DFT results

## Hf0.5Zr0.5O2 (polar orthorhombic, Pca2_1) co-doped with La on 12.5% and Ti on 6.25% of cation sites, with charge-compensating vacancies on 3.12% of the O sublattice, stress-free, one quasi-random Hf13Zr13La4Ti2O62 cell, lowest unconstrained path found for polarization reversal in 32 formula units
DFT (LDA) results
remark: not checked against measurements
switching barrier: 33.7 meV per formula unit